antiperovskite AlSc3C (Pm-3m), on the lattice of Sc3GaC by DFT (PBE) => bulk modulus 109 GPa
ScAlO3 (R32) by DFT-LDA => bulk modulus 226 GPa [lab value: ScAlO3 (orthorhombic perovskite, Pnma): bulk modulus = 232 GPa (298 K)]
cubic YNaRb2F6 (Fm-3m), on the lattice of Cs2NaYF6 by DFT (PBE) => bulk modulus 23 GPa
Cu3Au-type MnNi3 by r2SCAN meta-GGA => bulk modulus 189 GPa
trigonal titanium dioxide (P3_221) by PET-MAD-S 1.6 (machine-learned potential) => bulk modulus 75 GPa [lab value: TiO2 (phase not stated): bulk modulus = 214 GPa (adiabatic)]
monoclinic ordered Zr0.25Hf0.75O2 (P2/m) by MACE-MPA-0 (machine-learned potential) => bulk modulus 205 GPa
trigonal Ga2In4As3Sb3 (P3m1) by PET-MAD-S 1.6 (machine-learned potential) => bulk modulus 49 GPa
PbHgSeTe (R3m) by DFT (PBEsol) => bulk modulus 49 GPa
tetragonal TaCrC2 (P4/mmm), on the lattice of VTaC2 by DFT (PBE) => bulk modulus 274 GPa
tetragonal Cu2Pb (I4/mmm) by PET-OMat-S (machine-learned potential) => bulk modulus 74 GPa
hexagonal tin (P6_3/mmc) by GFN1-xTB (tight binding) => bulk modulus 58 GPa [lab value: Sn (I41/amd): bulk modulus = 53 GPa]
Cu2HgBr4 (I-42m) by r2SCAN meta-GGA => bulk modulus 20 GPa
In3Ga3N4As2 (Cm) by PET-OMat-S (machine-learned potential) => bulk modulus 84 GPa
orthorhombic CoPdSi2 (Pmn2_1) by MACE-MPA-0 (machine-learned potential) => bulk modulus 172 GPa
MgCu3O4 (Pm) by PET-OMat-S (machine-learned potential) => bulk modulus 89 GPa
monoclinic ordered AlP0.75As0.25 (Cm) by GFN1-xTB (tight binding) => bulk modulus 70 GPa
tetragonal titanium orthosilicate (P-42_1m), on the lattice of GeSiO4 by rigid-ion Morse (force field) => bulk modulus 333 GPa
Ga2PAs (Cm) by GFN1-xTB (tight binding) => bulk modulus 63 GPa
tetragonal hafnium germanate (P-42_1m) by DFT (PBEsol) => bulk modulus 227 GPa [lab value: HfGeO4 (I41/a): bulk modulus = 242 GPa]
tetragonal RuAlLa2O6 (P4/mmm) by PET-OMat-S (machine-learned potential) => bulk modulus 186 GPa
trigonal TiSiC2 (P3m1) by DFT (PBE) => bulk modulus 180 GPa
tetragonal AgCo2Ta (P4/mmm) by PET-OMat-S (machine-learned potential) => bulk modulus 203 GPa
monoclinic Ta2W2Ge3Si5 (Pm) by SevenNet-0 (machine-learned potential) => bulk modulus 169 GPa
trigonal ordered AlAs0.5Sb0.5 (P3m1) by DFT (PBEsol) => bulk modulus 61 GPa